{"compound": "cubic perovskite strontium ferrate(IV)", "space_group": "Pm-3m", "system": "under biaxial strain of +1% in the (001) plane", "method": "DFT-r2SCAN", "density [g/cm³]": 5.573, "mean distance to the nearest neighbour [Å]": 2.078, "shortest distance from Sr to its first shell of neighbours [Å]": 2.714, "longest distance from Sr to its first shell of neighbours [Å]": 2.738, "strain normal to the (001) plane [%]": -0.782, "experiment": "unstrained SrFeO3 (perovskite, Pm-3m): density 5.488 g/cm³ (from unit-cell volume)"}
{"compound": "BaAg2AlTe4", "space_group": "I-42m", "method": "DFT-r2SCAN", "density [g/cm³]": 5.774, "mean distance to the nearest neighbour [Å]": 2.793, "lattice constant a [Å]": 7.646, "lattice constant c [Å]": 8.761, "mean distance from the Te site to its 3 nearest neighbours [Å]": 2.771}
{"compound": "ordered PtGe0.5Si0.5", "space_group": "Pmc2_1", "method": "DFT-r2SCAN", "density [g/cm³]": 12.91, "mean distance to the nearest neighbour [Å]": 2.431, "lattice constant a [Å]": 3.669, "lattice constant b [Å]": 6.037, "lattice constant c [Å]": 5.703, "mean distance from the Pt site to its 10 nearest neighbours [Å]": 2.719}
{"compound": "ScCu2Zn", "space_group": "Pm-3m", "method": "DFT-r2SCAN", "density [g/cm³]": 6.714, "mean distance to the nearest neighbour [Å]": 2.579, "lattice constant a [Å]": 6.170}
{"compound": "Mn3Pt2PdNi6", "space_group": "Pmm2", "method": "DFT-PBEsol", "density [g/cm³]": 11.62, "mean distance to the nearest neighbour [Å]": 2.532, "lattice constant a [Å]": 3.625, "lattice constant b [Å]": 3.666, "lattice constant c [Å]": 10.90, "mean distance from the Mn site to its 12 nearest neighbours [Å]": 2.576}
{"compound": "SrSbAsO6", "space_group": "P-31m", "method": "DFT-r2SCAN", "density [g/cm³]": 5.175, "mean distance to the nearest neighbour [Å]": 1.990, "lattice constant a [Å]": 5.081, "lattice constant c [Å]": 10.91}
{"compound": "PtCo3Si8", "space_group": "Cmmm", "method": "DFT-r2SCAN", "density [g/cm³]": 6.230, "mean distance to the nearest neighbour [Å]": 2.304, "lattice constant a [Å]": 7.619, "lattice constant b [Å]": 11.00, "lattice constant c [Å]": 3.795, "mean distance from the Pt site to its 8 nearest neighbours [Å]": 2.461}
{"compound": "Ba2CoAuN2", "space_group": "Pmmm", "method": "DFT-r2SCAN", "density [g/cm³]": 7.560, "mean distance to the nearest neighbour [Å]": 2.216, "lattice constant a [Å]": 3.633, "lattice constant b [Å]": 4.129, "lattice constant c [Å]": 8.179, "mean distance from the Au site to its 2 nearest neighbours [Å]": 2.065}